Simulation summary

orthorhombic In$_6$P$_2$As$_3$Sb (Pmm2, no. 25) by DFT (PBEsol) => formation energy -0.2 eV atom⁻¹
trigonal Ir$_2$Rh$_3$Co$_5$ intermetallic (P3m1, no. 156) by DFT-LDA => formation energy 0.1 eV atom⁻¹
trigonal Zr$_3$NbAl$_2$C$_2$ (zirconium niobium aluminum carbide) (P3m1, no. 156) by DFT (PBEsol) => formation energy -0.7 eV atom⁻¹
rhombohedral ZrTi$_6$N$_7$ (zirconium titanium nitride) (R-3m, no. 166) by MACE-MPA-0 (machine-learned potential) => formation energy -1.8 eV atom⁻¹
trigonal In$_2$Ga$_2$SSe$_3$ (P3m1, no. 156) by r²SCAN+D3(BJ) (remark: doubtful: it includes the strain energy of another functional's geometry) => formation energy -0.7 eV atom⁻¹
tetragonal CaMgIn intermetallic (P4/nmm, no. 129) by DFT (PBEsol) => formation energy -0.4 eV atom⁻¹
orthorhombic HfTiSi$_4$ (hafnium titanium silicide) (Pmma, no. 51) by DFT (PBEsol) => formation energy -0.7 eV atom⁻¹
trigonal FeCo$_3$Ni$_8$ intermetallic (P-31m, no. 162) by DFT-LDA (remark: doubtful: it includes the strain energy of another functional's geometry) => formation energy 0.0 eV atom⁻¹
trigonal Sn$_3$SiO$_8$ (P3m1, no. 156) by MACE-MPA-0 (machine-learned potential) => formation energy -1.7 eV atom⁻¹
Sc3PdAg2 (P4/mmm) by DFT (PBEsol) => formation energy -0.5 eV atom⁻¹
monoclinic AlInBi$_4$Se$_8$ (aluminum indium bismuth selenide) (P2/m, no. 10) by DFT (PBEsol) => formation energy -0.4 eV atom⁻¹
hexagonal Zr$_3$RhCu$_2$Al$_3$ intermetallic (P-62m, no. 189) by DFT (PBEsol) => formation energy -0.6 eV atom⁻¹
CuInTe2 (Pmn21) by r²SCAN+SOC (remark: doubtful: it includes the strain energy of another functional's geometry) => formation energy -0.3 eV atom⁻¹ [measured: CuInTe2 (I-42d): formation enthalpy -107.1 kJ/mol, or -0.2775 eV/atom]
orthorhombic HfZr$_7$N$_8$O$_4$ (Imm2, no. 44) by MACE-MPA-0+D3(BJ) (machine-learned potential) => formation energy -2.1 eV atom⁻¹
tetragonal Ti$_4$AgAl$_5$ intermetallic (P4/mmm, no. 123) by vdW-DF3-opt1 (remark: doubtful: it includes the strain energy of another functional's geometry) => formation energy -0.4 eV atom⁻¹
orthorhombic BaYAgSe$_3$ (barium yttrium silver selenide) (Cmcm, no. 63) by DFT (PBEsol) => formation energy -1.6 eV atom⁻¹
hexagonal Mg$_3$PtAl$_3$Ge$_2$ (magnesium platinum aluminum germanide) (P-62m, no. 189) by optB88-vdW (remark: doubtful: it includes the strain energy of another functional's geometry) => formation energy -0.5 eV atom⁻¹
tetragonal Pd$_4$Fe$_3$Pt$_5$Co$_4$Ni$_4$ (I4mm, no. 107) by optPBE-vdW (remark: doubtful: it includes the strain energy of another functional's geometry) => formation energy 0.0 eV atom⁻¹
Ga3P2As (C2/m) by OFR2 (remark: doubtful: it includes the strain energy of another functional's geometry) => formation energy -0.3 eV atom⁻¹
tetragonal Au$_3$Cu$_2$ intermetallic (I4/mmm, no. 139) by r²SCAN+D3(BJ)+SOC (remark: doubtful: it includes the strain energy of another functional's geometry) => formation energy -0.1 eV atom⁻¹
monoclinic Co$_4$Ni$_4$CuRu$_5$ intermetallic (Pm, no. 6) by HSE06 hybrid DFT (remark: doubtful: it includes the strain energy of another functional's geometry) => formation energy 0.1 eV atom⁻¹
trigonal TlCdSbBr$_6$ (P312, no. 149) by HSE06 hybrid DFT => formation energy -0.9 eV atom⁻¹
trigonal ZrHf$_2$Se$_6$ (zirconium hafnium selenide) (P-31m, no. 162) by HSE06+D3(BJ) (remark: doubtful: it includes the strain energy of another functional's geometry) => formation energy -1.5 eV atom⁻¹
Sc8RuPtPd4Zn2 (C2/m) by vdW-DF-cx (remark: doubtful: it includes the strain energy of another functional's geometry) => formation energy -0.8 eV atom⁻¹